Relaxed structures from a DFT study of In on P's site at the P core of the 30° Shockley partial in InP (F-43m)

They can include metastable forms and reference structures, such as a clean host or a free molecule. Learned potentials proposed many of the starting structures, and made any amorphous part.

The defect in the dipole's cell (In289P287, charge +2, net moment 2 μB), relaxed in r2SCAN:
576
Lattice="22.3452 -20.4671 0.9988 21.172 20.4671 -0.9253 0 0 16.707" pbc="T T T"
P 13.01 9.801 -0.407
In 27.542 7.215 -0.253
P 27.51 9.77 -0.252
In 15.441 10.635 -0.275
In 29.905 10.63 -0.336
P 15.472 13.195 -0.252
P 17.885 6.377 -0.228
P 25.137 6.37 -0.192
In 20.308 7.221 -0.19
P 20.285 9.778 -0.206
In 22.699 10.627 -0.2
P 22.708 13.186 -0.161
In 17.898 14.041 -0.172
In 25.114 14.039 -0.191
In 25.208 3.817 -0.133
P 17.973 16.599 -0.081
P 25.161 16.6 -0.11
In 20.398 17.466 -0.055
In 22.932 0.413 0.024
P 13.264 -0.484 0.107
In 27.999 -2.984 0.238
In 13.498 -3.069 0.289
P 30.53 -7.223 0.392
P 32.973 -3.741 0.374
In 11.167 -6.575 0.502
In 32.95 -6.326 0.485
P 11.167 -4.044 0.543
P 8.731 -7.293 0.632
In 6.385 -3.001 0.752
In 35.417 -2.963 0.838
P 6.531 -0.425 0.886
In 4.139 0.452 0.982
P 42.97 -0.443 1.099
In 40.578 0.427 1.162
P 4.42 2.996 1.246
P 35.658 -0.418 1.265
In 6.848 3.86 1.331
P 6.923 6.411 1.421
In 35.964 3.904 1.509
P 35.979 6.444 1.556
In 9.36 7.222 1.619
P 11.884 2.938 1.736
P 33.547 3.151 1.719
In 31.141 7.283 1.705
P 31.13 9.826 1.736
In 11.798 10.676 1.665
P 14.244 6.393 1.765
P 28.757 6.388 1.833
P 16.656 9.789 1.823
In 26.305 10.615 1.844
In 14.299 3.843 1.856
In 28.806 3.834 1.888
P 21.517 6.37 1.905
In 16.673 7.233 1.852
In 23.928 7.217 1.896
P 23.898 9.772 1.886
In 19.078 10.633 1.881
P 19.098 13.191 1.918
P 26.298 13.171 1.884
In 21.513 14.043 1.937
P 19.168 2.97 1.951
P 26.417 2.967 1.961
In 21.586 3.816 1.968
P 21.578 16.602 2.028
In 23.99 17.468 2.003
P 16.873 -0.436 2.138
P 24.17 -0.444 2.107
P 31.306 -0.45 2.054
In 19.299 0.42 2.102
In 26.567 0.416 2.077
In 21.949 -16.617 2.248
P 9.954 -0.647 2.224
In 33.548 0.673 2.157
P 19.541 -17.483 2.292
P 22.012 -14.061 2.334
In 24.425 -13.206 2.341
In 21.998 -6.393 2.337
P 21.928 -3.838 2.26
In 17.085 -2.99 2.288
In 24.341 -2.994 2.27
In 12.219 0.459 2.301
In 17.213 -13.189 2.395
P 17.208 -10.638 2.426
P 24.449 -10.648 2.371
In 19.616 -9.793 2.374
In 26.867 -9.799 2.417
P 19.587 -7.238 2.356
P 26.86 -7.24 2.385
In 14.749 -6.41 2.445
P 14.688 -3.846 2.399
P 29.24 -3.832 2.361
In 31.666 -2.977 2.415
In 29.282 -6.393 2.461
P 31.729 -10.674 2.561
In 12.376 -9.835 2.566
P 12.359 -7.285 2.616
P 34.167 -7.216 2.6
In 9.95 -3.154 2.627
In 7.524 -6.458 2.734
In 36.604 -6.408 2.825
P 7.539 -3.908 2.81
P 36.665 -3.845 2.911
In 39.114 -3.017 3.013
In 7.787 0.46 2.982
P 3.01 -0.438 3.086
In 0.611 0.434 3.147
P 39.375 -0.465 3.232
In 37.007 0.405 3.322
P 8.11 2.971 3.405
P 37.12 2.971 3.563
P 10.581 6.328 3.73
In 34.779 7.264 3.662
In 10.571 3.751 3.759
In 32.343 3.998 3.809
P 32.346 6.517 3.799
In 13.001 7.223 3.837
P 13.008 9.794 3.773
In 29.922 10.642 3.839
In 27.547 7.233 3.923
P 27.52 9.786 3.924
In 15.435 10.638 3.902
P 15.46 13.202 3.927
P 15.53 2.973 3.969
P 30.012 2.983 3.974
In 17.956 3.826 4.029
In 25.206 3.821 4.041
P 17.888 6.379 3.952
P 25.144 6.375 3.982
In 20.309 7.223 3.989
P 20.286 9.78 3.971
In 22.7 10.629 3.979
P 22.712 13.187 4.017
In 17.888 14.039 4.008
In 25.119 14.041 3.987
In 30.093 0.42 4.135
P 22.805 2.967 4.063
P 17.952 16.598 4.108
P 25.176 16.603 4.074
In 20.374 17.463 4.124
P 27.726 -0.455 4.202
P 20.553 -0.438 4.179
In 22.954 0.416 4.177
P 23.138 -17.476 4.334
In 25.555 -16.611 4.342
In 20.714 -2.989 4.338
In 15.71 0.432 4.254
In 18.346 -16.621 4.392
P 25.631 -14.055 4.432
In 20.805 -13.206 4.428
P 23.211 -7.242 4.433
In 18.379 -6.397 4.444
P 18.311 -3.841 4.367
P 25.565 -3.844 4.377
In 27.983 -2.999 4.424
P 13.306 -0.446 4.42
P 18.397 -14.063 4.471
In 28.05 -13.197 4.504
P 20.818 -10.648 4.46
P 28.089 -10.637 4.518
In 16.004 -9.803 4.524
In 23.231 -9.799 4.455
P 15.976 -7.25 4.514
In 25.628 -6.4 4.462
In 13.489 -3.004 4.493
P 13.605 -10.664 4.622
In 30.516 -9.793 4.63
P 30.53 -7.221 4.57
P 32.987 -3.748 4.558
In 11.132 -6.422 4.704
In 32.953 -6.335 4.665
P 8.735 -7.274 4.808
P 11.103 -3.851 4.763
In 6.413 -3.013 4.935
In 35.447 -2.997 5.003
P 6.652 -0.449 5.081
In 4.24 0.439 5.172
P 42.897 -0.443 5.28
In 33.548 0.665 5.309
P 35.791 -0.465 5.411
In 40.507 0.429 5.36
P 4.432 2.991 5.423
In 6.862 3.844 5.486
P 6.925 6.4 5.593
In 35.973 3.898 5.666
P 35.981 6.438 5.736
In 9.357 7.222 5.787
In 11.796 10.676 5.841
P 11.838 2.885 5.914
P 33.563 3.127 5.854
P 14.23 6.362 5.943
In 31.134 7.291 5.909
P 31.13 9.831 5.919
In 14.272 3.799 6.028
In 28.792 3.84 6.048
P 28.751 6.393 6.007
In 16.658 7.22 6.027
P 16.65 9.779 5.997
In 26.309 10.615 6.022
P 19.194 2.977 6.125
P 26.406 2.968 6.135
In 21.604 3.825 6.146
P 21.527 6.377 6.081
In 23.938 7.22 6.072
P 23.902 9.774 6.063
In 19.072 10.625 6.057
P 19.094 13.183 6.092
P 26.3 13.169 6.065
In 21.508 14.039 6.11
P 31.426 -0.407 6.198
P 21.567 16.598 6.197
In 23.973 17.472 6.169
P 17.006 -0.443 6.285
P 24.137 -0.446 6.291
In 19.389 0.429 6.269
In 26.525 0.416 6.276
In 21.93 -16.614 6.428
P 21.923 -3.839 6.439
In 24.334 -2.995 6.449
P 19.521 -17.482 6.474
P 22.003 -14.057 6.511
In 24.415 -13.197 6.518
P 24.446 -10.64 6.547
P 19.584 -7.239 6.535
In 21.995 -6.395 6.516
P 14.732 -3.873 6.541
P 29.253 -3.816 6.538
In 17.118 -2.996 6.455
In 17.214 -13.191 6.572
P 17.207 -10.64 6.607
In 19.615 -9.795 6.553
In 26.865 -9.791 6.597
P 26.863 -7.231 6.562
In 14.77 -6.428 6.609
In 29.286 -6.381 6.639
In 31.679 -2.943 6.588
In 12.099 0.401 6.556
P 31.728 -10.674 6.736
In 12.384 -9.857 6.714
P 12.382 -7.315 6.722
P 34.164 -7.218 6.782
In 7.528 -6.463 6.915
In 9.929 -3.122 6.935
In 36.597 -6.398 7.011
P 7.53 -3.915 7.014
P 36.646 -3.834 7.116
In 39.09 -2.996 7.198
P 2.976 -0.432 7.216
In 0.589 0.439 7.288
In 7.67 0.45 7.263
P 39.286 -0.439 7.433
In 36.895 0.461 7.575
P 8.085 2.969 7.584
P 9.927 -0.637 7.737
P 37.096 3.009 7.755
In 34.769 7.259 7.844
In 10.553 3.757 7.921
P 10.573 6.333 7.901
P 13.007 9.794 7.948
In 32.347 3.899 7.973
P 32.355 6.447 7.963
In 12.996 7.224 8.005
In 29.91 10.632 8.02
P 15.56 2.978 8.133
P 29.987 2.998 8.137
P 17.897 6.39 8.125
In 27.546 7.219 8.108
P 20.286 9.783 8.148
P 27.515 9.773 8.103
In 15.436 10.637 8.075
P 15.466 13.199 8.1
P 22.812 2.967 8.247
In 17.975 3.84 8.194
In 25.215 3.82 8.227
P 25.142 6.373 8.163
In 20.317 7.229 8.163
In 22.7 10.627 8.154
P 22.701 13.183 8.194
In 17.892 14.042 8.18
In 25.106 14.03 8.16
P 25.131 16.586 8.246
In 30.152 0.457 8.25
P 17.961 16.601 8.272
In 20.384 17.468 8.3
P 20.558 -0.436 8.388
P 27.767 -0.439 8.351
In 15.869 0.447 8.367
In 22.956 0.416 8.38
P 23.132 -17.474 8.505
In 25.549 -16.604 8.505
In 20.716 -2.988 8.521
P 13.536 -0.491 8.464
In 18.333 -16.617 8.577
P 25.627 -14.049 8.602
In 20.802 -13.205 8.608
P 20.818 -10.647 8.639
In 23.23 -9.796 8.635
P 23.212 -7.239 8.61
In 18.376 -6.399 8.626
In 25.629 -6.392 8.638
P 18.313 -3.843 8.554
P 25.569 -3.836 8.553
In 13.557 -3.046 8.641
In 27.987 -2.984 8.597
P 18.394 -14.06 8.652
In 28.05 -13.205 8.672
P 28.088 -10.644 8.693
In 15.995 -9.81 8.704
P 15.972 -7.254 8.698
P 30.527 -7.221 8.747
P 32.977 -3.744 8.734
P 13.59 -10.659 8.801
In 30.513 -9.792 8.802
In 11.181 -6.587 8.841
In 32.948 -6.326 8.841
P 11.24 -4.069 8.854
P 8.742 -7.293 8.982
In 6.345 -3.012 9.103
In 35.42 -2.931 9.199
P 6.388 -0.448 9.255
In 4.056 0.475 9.354
P 42.936 -0.439 9.455
In 40.541 0.426 9.511
P 35.614 -0.395 9.614
P 4.404 3.009 9.6
In 6.85 3.846 9.653
P 6.918 6.4 9.773
In 35.929 3.884 9.874
P 35.975 6.43 9.918
P 9.982 -0.644 9.983
P 11.898 2.939 10.046
P 33.524 3.12 10.049
In 9.351 7.227 9.956
In 11.795 10.68 10.015
P 14.248 6.393 10.111
In 31.145 7.274 10.063
P 31.135 9.818 10.088
In 14.311 3.84 10.182
P 28.761 6.381 10.188
In 16.675 7.238 10.2
P 16.656 9.793 10.174
P 23.906 9.778 10.24
In 19.078 10.636 10.233
In 26.313 10.622 10.198
P 26.309 13.179 10.233
P 19.189 2.977 10.303
P 26.423 2.966 10.319
In 21.602 3.825 10.324
In 28.818 3.824 10.258
P 21.527 6.378 10.258
In 23.938 7.223 10.252
P 19.094 13.194 10.271
In 21.509 14.044 10.29
P 31.264 -0.456 10.352
In 12.248 0.43 10.428
In 26.569 0.414 10.442
P 21.568 16.603 10.383
In 23.977 17.467 10.356
P 16.981 -0.437 10.499
P 24.171 -0.442 10.475
In 19.376 0.43 10.476
P 19.523 -17.484 10.648
In 21.93 -16.616 10.603
P 21.929 -3.838 10.62
In 17.123 -2.992 10.643
In 24.341 -2.993 10.628
P 22.003 -14.06 10.689
In 24.415 -13.204 10.696
P 24.442 -10.647 10.725
In 19.614 -9.797 10.731
P 19.587 -7.241 10.715
P 26.852 -7.24 10.738
In 21.998 -6.394 10.695
P 14.733 -3.867 10.743
P 29.229 -3.838 10.715
In 33.51 0.655 10.682
In 17.206 -13.196 10.753
P 17.206 -10.643 10.784
In 26.86 -9.796 10.769
In 14.769 -6.426 10.794
In 29.274 -6.395 10.815
In 9.963 -3.117 10.816
In 31.647 -2.958 10.756
P 31.726 -10.67 10.91
In 12.385 -9.856 10.915
P 12.381 -7.31 10.944
P 34.165 -7.214 10.955
In 7.537 -6.446 11.076
P 7.564 -3.889 11.14
In 36.6 -6.398 11.178
In 7.837 0.439 11.156
P 36.661 -3.839 11.268
In 39.109 -3.01 11.37
P 2.966 -0.439 11.454
In 0.574 0.438 11.512
P 39.368 -0.462 11.59
In 36.981 0.374 11.689
P 8.135 2.942 11.723
P 37.102 2.954 11.922
In 10.577 3.775 12.04
In 34.778 7.264 12.022
P 10.583 6.344 12.066
P 13.009 9.801 12.123
In 32.379 3.982 12.167
P 32.349 6.508 12.155
In 13.005 7.233 12.173
In 29.925 10.636 12.19
P 15.533 2.977 12.309
P 30.037 2.964 12.328
P 17.891 6.382 12.301
P 25.149 6.374 12.339
In 20.312 7.227 12.34
In 27.554 7.228 12.279
P 20.289 9.784 12.323
P 27.523 9.784 12.278
In 15.437 10.643 12.252
In 22.703 10.633 12.33
P 15.461 13.205 12.278
In 25.127 14.048 12.333
P 22.811 2.968 12.423
In 17.964 3.828 12.372
In 25.215 3.818 12.401
P 22.718 13.194 12.367
In 17.887 14.043 12.363
P 25.194 16.613 12.416
In 15.731 0.436 12.537
In 30.122 0.388 12.483
P 17.952 16.6 12.463
In 20.373 17.464 12.482
P 13.304 -0.476 12.591
P 27.735 -0.454 12.564
P 20.568 -0.436 12.574
In 22.97 0.417 12.557
P 23.128 -17.473 12.687
In 18.32 -16.628 12.748
In 25.545 -16.605 12.692
P 18.318 -3.842 12.737
P 25.563 -3.845 12.735
In 20.721 -2.989 12.702
P 18.392 -14.068 12.828
P 25.627 -14.051 12.787
In 20.799 -13.208 12.785
In 28.045 -13.19 12.844
P 20.815 -10.65 12.818
In 23.228 -9.8 12.812
P 23.209 -7.243 12.79
In 18.382 -6.398 12.805
In 25.626 -6.4 12.817
In 13.506 -3.039 12.813
In 27.98 -2.997 12.778
P 28.089 -10.633 12.867
In 16.005 -9.805 12.882
P 15.978 -7.251 12.877
P 30.533 -7.218 12.922
P 32.989 -3.729 12.901
P 13.605 -10.661 12.984
In 30.517 -9.79 12.981
In 11.135 -6.441 13.002
In 32.952 -6.314 13.014
P 11.105 -3.855 12.976
P 8.737 -7.275 13.153
In 6.435 -3.01 13.268
P 6.742 -0.438 13.347
In 35.457 -2.977 13.367
In 4.279 0.432 13.485
In 33.594 0.648 13.493
P 42.894 -0.444 13.652
In 40.504 0.428 13.72
P 35.839 -0.475 13.822
P 4.449 2.986 13.762
In 6.87 3.862 13.782
P 6.93 6.411 13.931
In 35.958 3.896 14.023
P 35.984 6.44 14.094
In 9.365 7.222 14.134
P 11.845 2.999 14.236
P 33.573 3.096 14.222
In 11.797 10.682 14.192
P 14.237 6.398 14.292
In 31.142 7.286 14.262
P 16.656 9.789 14.349
P 31.13 9.829 14.274
In 28.815 3.828 14.394
In 14.316 3.851 14.369
P 21.521 6.372 14.434
P 28.759 6.385 14.363
In 16.673 7.233 14.377
In 23.933 7.218 14.424
P 23.9 9.774 14.415
In 19.079 10.631 14.409
In 26.308 10.614 14.373
P 19.102 13.189 14.444
P 26.298 13.171 14.415
P 19.177 2.972 14.48
P 26.421 2.966 14.495
In 21.594 3.818 14.5
In 21.517 14.044 14.462
P 21.586 16.603 14.549
In 23.996 17.474 14.518
P 16.918 -0.442 14.643
P 31.479 -0.383 14.559
In 19.334 0.423 14.633
In 26.552 0.415 14.643
In 12.296 0.555 14.642
P 24.158 -0.445 14.666
P 19.519 -17.482 14.825
In 21.928 -16.614 14.783
P 21.926 -3.839 14.803
In 17.1 -2.997 14.81
In 24.339 -2.995 14.809
P 22.004 -14.058 14.867
In 17.213 -13.189 14.928
In 24.416 -13.197 14.874
P 24.448 -10.641 14.902
In 19.615 -9.794 14.911
In 26.867 -9.791 14.949
P 19.585 -7.238 14.897
P 26.866 -7.232 14.915
In 21.996 -6.394 14.875
P 14.703 -3.862 14.901
P 29.259 -3.816 14.887
In 31.679 -2.913 14.925
P 17.207 -10.637 14.967
In 14.758 -6.425 14.963
In 29.29 -6.379 14.99
P 31.731 -10.674 15.088
In 12.376 -9.834 15.065
P 12.358 -7.282 15.069
P 34.164 -7.212 15.13
In 9.971 -3.238 15.16
In 7.529 -6.475 15.263
In 36.6 -6.405 15.367
P 7.545 -3.913 15.351
P 36.655 -3.846 15.47
In 7.615 0.592 15.52
In 39.095 -2.997 15.557
P 3.031 -0.43 15.553
In 0.627 0.437 15.638
P 39.321 -0.445 15.811
In 36.939 0.461 15.924
P 8.093 3.053 15.923
P 37.11 3.009 16.106
In 34.768 7.277 16.19
In 10.582 3.772 16.308
In 32.368 3.897 16.307
P 10.58 6.342 16.259
P 32.361 6.447 16.326
In 10.123 -0.642 16.384
In 13.003 7.234 16.367
P 15.52 2.972 16.493
P 30.006 3 16.5
In 30.201 0.459 16.596
P 22.803 2.964 16.599
In 17.955 3.823 16.551
P 20.524 -0.438 16.741
P 27.81 -0.436 16.722
In 15.726 0.431 16.711
P 23.149 -17.475 16.853
In 18.344 -16.616 16.931
In 25.569 -16.613 16.856
P 18.292 -3.836 16.911
P 25.58 -3.836 16.908
In 20.701 -2.99 16.876
P 18.4 -14.058 17.005
P 25.636 -14.057 16.954
In 20.807 -13.203 16.963
In 28.056 -13.207 17.023
P 20.823 -10.646 16.993
P 28.092 -10.646 17.043
In 23.235 -9.796 16.989
P 23.219 -7.239 16.965
In 18.366 -6.395 16.981
In 25.636 -6.393 16.991
In 15.99 -9.799 17.059
P 15.957 -7.242 17.056
P 13.58 -10.638 17.156
In 30.517 -9.796 17.158
